DFT results

[RPBE on rescaled r2SCAN geometries] Be (beryllium) (P63/mmc), cleavage along the (11-20) plane, cleaved between atomic layers spaced 1.13 Å apart (remark: not checked against measurements): relaxed cleavage energy (sum over both faces, 1×1 cell) = 3.99 J/m^2, rigid W_sep (both faces together, unrelaxed) = 4.14 J/m^2, ideal cleavage strength (rigid separation, estimated at the opening where the r2SCAN stress peaks) = 31.8 GPa